First-principles data

NiSiP2 (space group P-4m2, No. 115), -1% biaxial strain in the (001) plane; MS2; density of states within about 0.2 eV of the Fermi energy 0.356 states/eV per atom; mean Fermi velocity ⟨vF⟩ 5.097 10⁵ m/s
YNi2Cd (space group P63/mmc, No. 194); GGA-PBEsol; density of states within about 0.2 eV of the Fermi energy 0.565 states/eV per atom
Ru2TiNiAl4 (space group P4mm, No. 99); BLYP+SOC; density of states within about 0.2 eV of the Fermi energy 0.604 states/eV per atom
Ru2Ni3Al3Si2 (space group Amm2, No. 38), +1% biaxial strain in the (001) plane; GGA-PBEsol; density of states within about 0.2 eV of the Fermi energy 0.315 states/eV per atom; strain energy per atom 2.850 meV atom⁻¹; mean in-plane stress (negative in compression) 3.783 GPa
Sc2BC2 (space group I4/mmm, No. 139), +1.5% biaxial strain in the (001) plane; GGA-PBEsol; density of states within about 0.2 eV of the Fermi energy 0.378 states/eV per atom; strain energy per atom 5.684 meV atom⁻¹; mean in-plane stress (negative in compression) 5.188 GPa
RuCo2Pt4Ni (space group P2/m, No. 10); vdW-DF2; density of states within about 0.2 eV of the Fermi energy 1.300 states/eV per atom; spin polarization ratio near the Fermi energy -31.33 %; maximum atom-resolved spin moment 1.778 μB
ZrTaNb (space group P3m1, No. 156), -3.6% biaxial strain in the (0001) plane, other dimensions held; WC; density of states within about 0.2 eV of the Fermi energy 1.237 states/eV per atom; mean Fermi velocity ⟨vF⟩ 3.293 10⁵ m/s; strain energy per atom 55.55 meV atom⁻¹; mean in-plane stress (negative in compression) -14.05 GPa
TiTaSTe3 (space group P3m1, No. 156); LDA; density of states within about 0.2 eV of the Fermi energy 0.666 states/eV per atom
NbCoSe2 (space group P-4m2), +2.4% biaxial strain in the (001) plane; LDA; density of states within about 0.2 eV of the Fermi energy 0.826 states/eV per atom; mean Fermi velocity ⟨vF⟩ 1.573 10⁵ m/s; spin polarization ratio near the Fermi energy 2.61 %; maximum atom-resolved spin moment 0.284 μB; strain energy per atom 10.99 meV atom⁻¹; mean in-plane stress (negative in compression) 3.564 GPa
YCuO3 (space group R-3c); OFR2; density of states within about 0.2 eV of the Fermi energy 0.240 states/eV per atom
TaWMo4CoIr (space group Pmm2, No. 25); GGA-PBEsol; density of states within about 0.2 eV of the Fermi energy 1.225 states/eV per atom; spin polarization ratio near the Fermi energy -3.47 %; maximum atom-resolved spin moment 0.734 μB
PbGe3C2 (space group P3m1, No. 156), on the lattice of SnGe3C2; MVS; density of states within about 0.2 eV of the Fermi energy 0.118 states/eV per atom
CaCu5-type YCo5; r²SCAN; density of states within about 0.2 eV of the Fermi energy 1.246 states/eV per atom; spin polarization ratio near the Fermi energy -76.61 %; maximum atom-resolved spin moment 1.785 μB [measured: ordered moment = 1.72 μB (CaCu5 type, for Co, 3g site, neutron diffraction)]
MgCoZn2O6 (space group R3, No. 146), at 5 GPa; GGA-PBEsol (remark: doubtful: the average over energy may be far from the value at the Fermi level itself, and can even change the other way); density of states within about 0.2 eV of the Fermi energy 0.467 states/eV per atom; spin polarization ratio near the Fermi energy -60.21 %
Ti2TaRu (space group Ama2, No. 40); HSE; density of states within about 0.2 eV of the Fermi energy 0.572 states/eV per atom
ScCrIr6 (space group P4/mmm, No. 123); HSE; density of states within about 0.2 eV of the Fermi energy 0.400 states/eV per atom